Computed values

At the HSE06 hybrid DFT level, Ba2Rh2Zn [R-3m] (-2.4% biaxial strain in the (0001) plane) shows an average volume per atom of 32 Å³/atom.
According to DFT (PBEsol), Hf2PdPt3 [P4mm] has an average volume per atom of 17 Å³/atom.